First-principles data

| Compound | Symmetry | Functional | Atomic volume [Å^3/atom] |
|---|---|---|---|
| PtBr2F2 | P2_1/c, #14 | r2SCAN+rVV10 | 19.7 |
| Bi8Ge3O18 | Cc, #9 | DFT-r2SCAN | 15.0 |
| BaPb7Zr7TcO24 | R3 | DFT-r2SCAN | 14.3 |
| Pt5InSi | P4/mmm, #123 | DFT-r2SCAN | 15.9 |
| Nb2SiC | P6_3/mmc, #194 | DFT-r2SCAN | 13.9 |
| Lu27In7ZrN35 | R3, #146 | DFT-r2SCAN | 13.1 |
| Os2Al2Si | I4/mmm, #139 | DFT-r2SCAN | 13.3 |
| K6CaHg4Se4 | P-43m, #215 | r2SCAN+rVV10 | 31.8 |